With MACE-MPA-0 (machine-learned potential), we obtain for orthorhombic yttrium scandium boride YScB4 (space group Immm) a shear modulus (VRH average) of 150.0 GPa, a VRH-averaged elastic modulus E of 353.5 GPa, a maximum zone-centre phonon frequency ω_max of the modelled cell of 685.8 1/cm, a mixing energy relative to ScB2 and YB2 in the P6/mmm structure of 40.72 meV per atom, a ν_H of 0.178 and a polycrystalline longitudinal sound velocity of 9.238 km s⁻¹.
With r2SCAN, we obtain for As at the Se position in trigonal Sn2CdSeTe2 (space group P3m1) (1 of 4 replaced) (remark: doubtful) an electronic DOS in a window of about ±0.4 eV centered on the Fermi energy of 0.223 states/eV per atom.